Computed values

At the DFT (PBE) level, an As_Ge center (site 3 of 3) in Ge₃Si₅ (#156) (substituted fraction x = 1/12) shows a calculated energy of the lowest unoccupied state relative to the highest occupied state of 0.000 eV.
At the PW91 level, an atomically thin sheet of Ga₆Se₃Te₂S (remark: doubtful: it includes the strain energy of another functional's geometry) shows a ΔEf of -0.52 eV per atom.
At the DFT (PBE) level, the (112̄0) facet of SnGeSeTe (#160) (d_slab = 8.4 Å) shows a VBM depth below vacuum of 4.76 eV.
According to DFT (PBE), a V_P⁰ center in GaP (32-atom supercell, Ga-rich conditions) has an E_f of 2.68 eV.
At the revPBE level, a (111)-oriented film of SrF₂ (~10 Å thick) shows a VBM depth below vacuum of 7.62 eV.
According to PBE+D3(BJ), a Ge_N center (site 2 of 4) in α-Si₃N₄ (#159) (substituted fraction x = 1/16) (remark: doubtful) has a cell spin magnetic moment of 0.499 μB and a max. atomic spin moment ms of 0.156 μB.
According to DFT (PBE), fcc Ir (Fm-3m) has a density of electronic states g(E) within roughly 0.4 eV on either side of the Fermi level of 0.936 states/eV per atom.
According to PET-OMat-S+D3(BJ) (machine-learned potential), BiSb₃Se₂Te₄ (#160) has a K0 of 35 GPa.
At the PBEsol+D3(BJ) level, the (010) surface of monoclinic KO3Cl (P21/m) (11.2 Å film) shows an electron affinity (EA) of 2.13 eV.
At the DFT (PBEsol) level, NiCoFe₂ (#123) shows a cell volume per atom of 11.0 Å^3/atom.
At the WC level, the (010) surface of TiPdSi2 (Pmc21) (14.3 Å film) (remark: doubtful: it includes the strain energy of another functional's geometry) shows a γ_surf of 1.64 J/m^2.
According to DFT (PBE), Pt₄MoV (#12) has a ΔEf of -0.47 eV per atom.
According to r2SCAN meta-GGA, SnGe2S4O2 (P1) has a cell volume per atom of 21.9 Å^3/atom.
At the revPBE level, N substituting for O (site 2 of 2) in NaInRe2O8 (I-4) (1 in 16) (remark: doubtful: it includes the strain energy of another functional's geometry) shows an energy of substitution of 4.49 eV.
At the PET-OMAD-S (machine-learned potential) level, AgCa₂Ge (#38) shows a softest optical mode frequency at q = 0 (negative if unstable) of 99.99 cm^-1.
According to SevenNet-l3i5+D3(BJ) (machine-learned potential), Ti₂GeO₆ (#21) (remark: doubtful: the cell and its end members may not have kept one structure) has an energy of mixing ΔE_mix (reference states: TiO₂ and GeO₂, both in space group P6222) of -23.49 meV per atom.